Simulation summary

formula	symmetry	system	functional	remark	result
BeZnTe2	#115	Al incorporated on the Be sublattice	the study of a defect in HSE06 (with r2SCAN+rVV10's lattice and size correction)	-	defect's donor level by HSE06, below the conduction-band bottom 0.28 eV; defect's acceptor level by HSE06, above the valence-band top 2.23 eV; defect's deepest level by HSE06, from the nearer band edge 0.28 eV
V2O5	#62	F incorporated on the O sublattice	the study of a defect in HSE06 (with r2SCAN+rVV10's lattice and size correction)	-	defect's donor level by HSE06, below the conduction-band bottom 1.37 eV; defect's deepest level by HSE06, from the nearer band edge 1.37 eV
Al3Sm5BaSi9ON20	#1	Ag at an interstitial site	the study of a defect in HSE06 (with r2SCAN's lattice and size correction)	4f levels left out	defect's donor level by HSE06, below the conduction-band bottom 1.64 eV; defect's acceptor level by HSE06, above the valence-band top 2.73 eV; defect's deepest level by HSE06, from the nearer band edge 1.64 eV
HfSe2	#164	F incorporated on the Se sublattice	a hydrogen-like model (on r2SCAN+rVV10's band mass)	a hydrogen-like estimate	defect's donor level by HSE06, below the conduction-band bottom 0.01 eV; defect's deepest level by HSE06, from the nearer band edge 0.01 eV